Computed values

r²SCAN+rVV10 predicts that a vanadium substituent on the Se sublattice of unsupported monolayer 2H-WSe<sub>2</sub> (remark: such values missed their lab check) has an E(0/1+) - E<sub>VBM</sub> of 0.12 eV, an E<sub>CBM</sub> - E(0/1+) of 1.58 eV, a charge-state transition energy E(+1/0) on the absolute vacuum scale of -5.22 eV, an E(1-/0) - E<sub>VBM</sub> of 1.49 eV, an E<sub>CBM</sub> - E(1-/0) of 0.21 eV and a charge-state transition energy E(0/-1) on the absolute vacuum scale of -3.86 eV. hybrid DFT (HSE06) gives chromium in an interstitial position (Cr<sub>i</sub>) in ferroelectric orthorhombic HfO<sub>2</sub> (remark: a lower state may be missing; less sure for a partly filled d or f shell; the host's gap may be too narrow; this method missed its lab check) an E(3+/4+) - E<sub>VBM</sub> of 0.74 eV, an E<sub>CBM</sub> - E(3+/4+) of 5.33 eV, an E(2+/3+) - E<sub>VBM</sub> of 3.66 eV, an E<sub>CBM</sub> - E(2+/3+) of 2.41 eV, an E(1+/2+) - E<sub>VBM</sub> of 4.08 eV and an E<sub>CBM</sub> - E(1+/2+) of 1.99 eV. hybrid DFT (HSE06) predicts that gallium-site sodium (NaGa) in cubic GaP (remark: a less sure level) has an E(1-/0) - E<sub>VBM</sub> of 0.49 eV and an E<sub>CBM</sub> - E(1-/0) of 1.77 eV. DD-RSH-CAM predicts that aluminum-site boron (BAl) in Al<sub>2</sub>MgO<sub>4</sub> spinel (Fd-3m, #227) (remark: the carriers may be the host's own; a charge may not be stable; the host's gap may be too wide) has an E(3+/4+) - E<sub>VBM</sub> of 0.74 eV and an E<sub>CBM</sub> - E(3+/4+) of 8.50 eV. hybrid DFT (HSE06) predicts that the F-adatom defect on free-standing monolayer SnS in the puckered phase (remark: one charge is never the lowest in HSE06 (negative U); such values missed their lab check) has an E(0/1+) - E<sub>VBM</sub> of 1.11 eV, an E<sub>CBM</sub> - E(0/1+) of 1.12 eV, a charge-state transition energy E(+1/0) on the absolute vacuum scale of -4.10 eV, an E(1-/0) - E<sub>VBM</sub> of 0.76 eV, an E<sub>CBM</sub> - E(1-/0) of 1.48 eV and a charge-state transition energy E(0/-1) on the absolute vacuum scale of -4.46 eV. DD-PBE0 on r²SCAN geometries predicts that an extra Ca atom in hydrogenated amorphous silicon nitride (SiN:H) with 20% H (mean over cells' lowest sites) (remark: not checked against measurements; the glass is a bond-switching model; the guest binds to a flaw of the glass in some cells; a charge between them is left out, as it didn't stay on the guest) has an E(0/2+) - E<sub>VBM</sub> of 2.95 eV. DFT (r2SCAN) predicts that the vacancy (VSi) in c-Si (spin state with total moment 1 μB for defect charge -1 and 0 μB for defect charge -2) (remark: the spin is unsure; this method missed its lab check) has an E(2-/1-) - E<sub>VBM</sub> of 0.72 eV and an E<sub>CBM</sub> - E(2-/1-) of 0.05 eV. dielectric-dependent range-separated hybrid r²SCAN gives S_O point defect in suspended monolayer SnO (remark: the defect holds the carrier little better than the perfect sheet does; an unsure charge correction; such values missed their lab check) an E(2-/1-) - E<sub>VBM</sub> of 4.66 eV, an E<sub>CBM</sub> - E(2-/1-) of 0.96 eV and a charge-state transition energy E(-1/-2) on the absolute vacuum scale of -2.40 eV. rev-vdW-DF2 predicts that Zn_Ga point defect in suspended monolayer GaTe (remark: such values missed their lab check) has an E(0/1+) - E<sub>VBM</sub> of -0.13 eV, an E<sub>CBM</sub> - E(0/1+) of 1.58 eV, a charge-state transition energy E(+1/0) on the absolute vacuum scale of -5.63 eV, an E(1-/0) - E<sub>VBM</sub> of 0.59 eV, an E<sub>CBM</sub> - E(1-/0) of 0.86 eV and a charge-state transition energy E(0/-1) on the absolute vacuum scale of -4.91 eV. r²SCAN with HSE06 band edges gives boron in an interstitial position (B<sub>i</sub>) in rhombohedral YOF (R-3m, #166) (remark: a lower state may be missing; the host's gap may be too narrow) an E(0/1+) - E<sub>VBM</sub> of 4.52 eV, an E<sub>CBM</sub> - E(0/1+) of 2.12 eV, an E(3-/2-) - E<sub>VBM</sub> of 5.75 eV and an E<sub>CBM</sub> - E(3-/2-) of 0.89 eV. r²SCAN with HSE06 band edges + a hydrogenic model with r²SCAN's band mass predicts that magnesium in an interstitial position (Mg<sub>i</sub>) in tetragonal GeO<sub>2</sub> (remark: a lower state may be missing; the host's gap may be too narrow) has an E(1+/2+) - E<sub>VBM</sub> of 3.67 eV, an E<sub>CBM</sub> - E(1+/2+) of 0.09 eV, an E(0/1+) - E<sub>VBM</sub> of 3.73 eV and an E<sub>CBM</sub> - E(0/1+) of 0.02 eV. DFT (r2SCAN) predicts that the boron-hydrogen pair (B<sub>C</sub>–H<sub>i</sub>) in C (Fd-3m, #227) (lowest-energy structure taken separately for each charge) (remark: the pair may not be bound) has an E(1-/0) - E<sub>VBM</sub> of 3.54 eV, a pressure derivative of the (0/-1) level position above the valence-band maximum of 14 meV/GPa and a pressure dependence of the (0/-1) level depth below E<sub>C</sub>, d(E<sub>C</sub> − E<sub>T</sub>)/dP of -9 meV/GPa. HISS gives Sn on Ga's site next to a vacancy of Ga in wurtzite GaN (P63mc) (net spin 1 μB at charge -1 and 0 μB at charge -2) (remark: this method missed its lab check) an E(2-/1-) - E<sub>VBM</sub> of 2.36 eV and an E<sub>CBM</sub> - E(2-/1-) of 1.70 eV. DD-RSH-CAM gives gold in an interstitial position (Au<sub>i</sub>) in h-BN (remark: a lower state may be missing; spin-orbit coupling matters here, and is left out; less sure for a partly filled d or f shell; this method missed its lab check) an E(0/1+) - E<sub>VBM</sub> of 4.24 eV, an E<sub>CBM</sub> - E(0/1+) of 2.49 eV, an E(1-/0) - E<sub>VBM</sub> of 4.55 eV and an E<sub>CBM</sub> - E(1-/0) of 2.18 eV. DD-r²SCAN gives the carbon-vacancy pair (CN–VN) in 2H-AlN (lowest-energy structure taken separately for each charge) (remark: not checked against measurements) an E(0/1+) - E<sub>VBM</sub> of 2.00 eV, a pressure derivative of the (+1/0) level position above the valence-band maximum of -21 meV/GPa and a pressure dependence of the (+1/0) level depth below E<sub>C</sub>, d(E<sub>C</sub> − E<sub>T</sub>)/dP of 65 meV/GPa. r²SCAN with HSE06 band edges + a hydrogenic model with r²SCAN's band mass predicts that interstitial Si in wurtzite InN (P63mc) (remark: an unsure finite-size correction; a lower state may be missing; this method missed its lab check) has an E(3+/4+) - E<sub>VBM</sub> of 0.59 eV, an E<sub>CBM</sub> - E(3+/4+) of 0.09 eV, an E(2+/3+) - E<sub>VBM</sub> of 0.63 eV, an E<sub>CBM</sub> - E(2+/3+) of 0.05 eV, an E(1+/2+) - E<sub>VBM</sub> of 0.66 eV and an E<sub>CBM</sub> - E(1+/2+) of 0.02 eV. hybrid DFT (HSE06) predicts that Sc on W's site in 2H-WS2 (P63/mmc) (remark: less sure for a partly filled d or f shell; not checked against measurements) has an E(2-/1-) - E<sub>VBM</sub> of 0.97 eV and an E<sub>CBM</sub> - E(2-/1-) of 0.62 eV. rev-vdW-DF2 gives Bi adsorbed on free-standing single-layer 2H-MoSe<sub>2</sub> (remark: such values missed their lab check) an E(0/1+) - E<sub>VBM</sub> of 0.27 eV, an E<sub>CBM</sub> - E(0/1+) of 1.22 eV, a charge-state transition energy E(+1/0) on the absolute vacuum scale of -5.26 eV, an E(1-/0) - E<sub>VBM</sub> of 1.63 eV, an E<sub>CBM</sub> - E(1-/0) of -0.13 eV and a charge-state transition energy E(0/-1) on the absolute vacuum scale of -3.91 eV. G0W0 from r²SCAN + r²SCAN relaxation energies predicts that oxygen-site silicon (SiO) in YAG (Al<sub>5</sub>Y<sub>3</sub>O<sub>12</sub>) (remark: an unsure finite-size correction; the host's gap may be too narrow; not converged with the cell's size; not checked against measurements) has an E(4+/6+) - E<sub>VBM</sub> of 2.57 eV and an E(2+/4+) - E<sub>VBM</sub> of 4.35 eV. DD-RSH-CAM gives carbon in an interstitial position (C<sub>i</sub>) in zinc-blende ZnSe (F-43m, #216) (remark: a lower state may be missing; this method missed its lab check) an E(1-/0) - E<sub>VBM</sub> of 2.36 eV, an E<sub>CBM</sub> - E(1-/0) of 0.72 eV, an E(2-/1-) - E<sub>VBM</sub> of 2.75 eV and an E<sub>CBM</sub> - E(2-/1-) of 0.33 eV. DFT (r2SCAN) gives O_i defect in amorphous In-Ga-Zn oxide, cation ratio In:Ga:Zn = 3:1:1 (O_a–O_b peroxo species when q = 0, r(O_a–In) = 2.19, 2.24 Å, r(O_b–Zn) = 2.05 Å, r(O_b–In) = 2.21, 2.22 Å) (remark: a learned potential made the glass; not checked against measurements, and a related check on crystals missed; one site in one model) an E(2-/0) - E<sub>VBM</sub> of 0.70 eV. DD-RSH-CAM gives lead-site yttrium (YPb) in tetragonal TiPbO<sub>3</sub> (P4mm, #99) (remark: this method missed its lab check) an E(0/1+) - E<sub>VBM</sub> of 2.88 eV and an E<sub>CBM</sub> - E(0/1+) of 1.00 eV. DFT (r2SCAN) predicts that interstitial O in amorphous In-Ga oxide (In:Ga = 1:2) (at a site where it rests at charge 0 as a peroxide ion, with O bonded to Ga at 1.91 Å, Ga at 1.94 Å, and O bonded to Ga at 1.99 Å, Ga at 2.03 Å) (remark: a learned potential made the glass; not checked against measurements, and a related check on crystals missed; one site in one model) has an E(2-/0) - E<sub>VBM</sub> of 1.01 eV. hybrid DFT (HSE06) predicts that the Au-adatom defect on free-standing monolayer GeS in the puckered phase (remark: such values missed their lab check) has an E(0/1+) - E<sub>VBM</sub> of 1.18 eV, an E<sub>CBM</sub> - E(0/1+) of 1.27 eV, a charge-state transition energy E(+1/0) on the absolute vacuum scale of -4.41 eV, an E(1-/0) - E<sub>VBM</sub> of 1.57 eV, an E<sub>CBM</sub> - E(1-/0) of 0.89 eV and a charge-state transition energy E(0/-1) on the absolute vacuum scale of -4.02 eV.